According to MACE-MPA-0 (machine-learned potential), Sc substituting for Sn in Cu2HgSnTe4 in I-42m (1 in 4) has a ΔE_sub of -1.67 eV.
According to PBEsol, the Ge_Al defect in hexagonal BeLa₃AlS₇ in P6₃ (sublattice concentration 1/4) has a ΔE_sub of 2.64 eV.
At the HSE06 level, the Ni_Ag defect in rhombohedral Mg₄Pt₂Ag in R3̄m (sublattice concentration 1/4) (remark: doubtful: it includes the strain energy of another functional's geometry) shows a ΔE_sub of 0.34 eV.
At the r²SCAN level, Hf substituting for Nb (site 1 of 3) in TiNb7 in I4/mmm (1 in 28) shows a ΔE_sub of 0.33 eV.
According to r²SCAN, the Bi_Sn defect in tetragonal CdGa₂SnAs₄ in I4̄2m (sublattice concentration 1/5) (remark: doubtful) has a ΔE_sub of 1.27 eV.
At the HSE06 level, the Zn_Al defect (next to 6 Al, 3 Cu and 3 Ti) in trigonal Ti₂CuAl in P3m1 (sublattice concentration 1/8) (remark: doubtful: the cells may differ in a second way, such as a distortion that only some of them made, so their differences needn't come from the stated change) shows a ΔE_sub of 0.36 eV.
According to PBEsol+D3(BJ), C substituting for N (site 1 of 6) in Sn2GeSi3N8 in Cm (1 in 16) (remark: doubtful: it includes the strain energy of another functional's geometry) has a ΔE_sub of 3.79 eV.
According to PET-OMAD-S (machine-learned potential), Sn substituting for Ga in La4Ga2Al in R-3m (1 in 8) has a ΔE_sub of -0.52 eV.